Calculated properties

Crystal; Case; Method; Remark; Result
Ga-Zn-O in the amorphous phase (Ga:Zn at. ratio 5:1); O atom (bonded to 3 Ga at 1.85 to 2.01 Å), quenched, defect-free, sample ID 8; DFT-r2SCAN; "such values missed their lab check; a learned potential made the glass"; "electric quadrupole coupling constant C_Q of the O-17 nucleus 5.65 MHz; EFG tensor asymmetry 0.21"
a-InGaZnO4; "O atom (neighbours Ga at 1.86 Å (which has 4 O), Zn at 2.05 Å (5 O), Zn at 2.06 Å (4 O), In at 2.20 Å (5 O); 2.38 Å from the defect) at an O vacancy with one H 2.7 Å away (charge -1; as H on metal; the missing O was bonded to 1 In and 2 Zn; the metals nearest to the vacant site are Zn at 1.2 Å, Zn at 1.8 Å, In at 2.3 Å, Ga at 2.9 Å and Ga at 2.9 Å)"; LAK on r²SCAN geometries; "such values missed their lab check; a learned potential made the glass; metals trap two of the electrons, and in HSE06 such forms are almost never as stable as charge +1; the sign means little, as η is near 1"; "electric quadrupole coupling constant C_Q of the O-17 nucleus 1.13 MHz; EFG tensor asymmetry 0.83"
Ga-Zn-O in the amorphous phase (Ga:Zn at. ratio 1:1); "O atom (bonded to 1 Ga and 2 Zn; 3.49 Å from the defect) at an O vacancy (charge +2; the missing O was bonded to 2 Ga and 1 Zn; nearest metals Ga at 3.0 Å, Zn at 3.0 Å, Ga at 3.0 Å, Ga at 3.0 Å and Ga at 3.7 Å)"; HSE06 on r²SCAN geometries; "such values missed their lab check; a learned potential made the glass; includes a lasting rearrangement of the glass"; electric quadrupole coupling constant C_Q of the O-17 nucleus 5.76 MHz
a-In–Ga–Zn–O with cation ratio In:Ga:Zn = 1:1:2; "O atom (bonded to 1 In and 2 Ga; 3.46 Å from the defect) at interstitial H (charge +1; as a hydroxyl; nearest metals Zn at 2.5 Å, Zn at 2.5 Å, In at 2.7 Å, In at 2.7 Å and In at 2.7 Å)"; DFT-r2SCAN; "such values missed their lab check; a learned potential made the glass; includes a lasting rearrangement of the glass"; "electric quadrupole coupling constant C_Q of the O-17 nucleus -3.81 MHz; EFG tensor asymmetry 0.71"
a-In2O3; O atom (bonded to 4 In at 2.17 to 2.37 Å), quenched, defect-free, sample ID 5; HSE06 on r²SCAN geometries; "such values missed their lab check; a learned potential made the glass"; electric quadrupole coupling constant C_Q of the O-17 nucleus -3.00 MHz
In-Ga-O in the amorphous phase (In:Ga at. ratio 1:2); "O atom (bonded to 1 In and 2 Ga; 3.64 Å from the defect) at an O vacancy (charge +2; the missing O was bonded to 1 In and 2 Ga; nearest metals Ga at 1.7 Å, Ga at 2.0 Å, In at 2.5 Å, Ga at 3.0 Å and Ga at 3.0 Å)"; HSE06 on r²SCAN geometries; "such values missed their lab check; a learned potential made the glass"; electric quadrupole coupling constant C_Q of the O-17 nucleus 4.84 MHz
a-In–Ga–Zn–O with cation ratio In:Ga:Zn = 1:4:1; "O atom (bonded to 1 In and 2 Ga; 3.90 Å from the defect) at interstitial H (charge -1; as H on metal; nearest metals Zn at 1.6 Å, Ga at 1.8 Å, Ga at 2.4 Å, Ga at 2.8 Å and Ga at 2.9 Å)"; DFT-r2SCAN; "such values missed their lab check; a learned potential made the glass; usually not the lowest form at this charge; includes a lasting rearrangement of the glass"; "electric quadrupole coupling constant C_Q of the O-17 nucleus 4.55 MHz; EFG tensor asymmetry 0.23"
amorphous Ga-Zn oxide (Ga:Zn = 2:1); "O atom (bonded to 2 Ga and 1 Zn; 2.76 Å from the defect) (the lower in coupling of 2 such) at an O vacancy holding one H (charge -1; as H on metal; the missing O was bonded to 2 Ga and 1 Zn; nearest metals Zn at 1.8 Å, Ga at 1.8 Å, Ga at 2.4 Å, Ga at 3.0 Å and Ga at 3.2 Å)"; HSE06 on r²SCAN geometries; "such values missed their lab check; a learned potential made the glass; it may ionize in a larger cell; metals trap two of the electrons"; electric quadrupole coupling constant C_Q of the O-17 nucleus 4.38 MHz